Simulation summary

Formula & Case & Functional & Result \\
\hline
gaseous Pt(CO)2(thf)⁺ & doublet, cation of: dicarbonyl(tetrahydrofuran)platinum & ωB97X-D3(BJ) & Hirshfeld charge on the Pt atom 0.35 e; least positive Hirshfeld charge on one carbonyl ligand 0.14 e; most positive Hirshfeld charge on one carbonyl ligand 0.15 e; Hirshfeld charge on the tetrahydrofuran ligand 0.36 e; Hirshfeld spin population on the Pt atom 0.71; lowest Hirshfeld spin population on one carbonyl ligand 0.10 \\
gaseous PtMe2(PMe3) & name: dimethyl(trimethylphosphine)platinum & ωB97X-D3(BJ) & Hirshfeld charge on the Pt atom 0.15 e; least positive Hirshfeld charge on one methyl ligand -0.26 e; most positive Hirshfeld charge on one methyl ligand -0.09 e; Hirshfeld charge on the trimethylphosphine ligand 0.20 e \\
gaseous Pt(MeCp)Me2(NH2) & name: amidodimethyl(methylcyclopentadienyl)platinum & ωB97X-D3(BJ) & Hirshfeld charge on the Pt atom 0.52 e; Hirshfeld charge on the methylcyclopentadienyl ligand -0.07 e; Hirshfeld charge on each methyl ligand -0.13 e; Hirshfeld charge on the amido ligand -0.20 e \\